{"formula": "stannite Cu2ZnGeS4(001) slab", "xc": "r2SCAN", "ionization potential [eV]": 4.92}
{"formula": "SrCu(SO3)2", "sg": "C2/c", "xc": "r2SCAN+U", "MFP above which phonons contribute half of κL at 300 K from the Boltzmann transport equation with r²SCAN+U [nm]": 18.6, "four-phonon contribution to the total scattering rate of heat-carrying phonons at 300 K (BTE, r2SCAN+U) [%]": 13.4}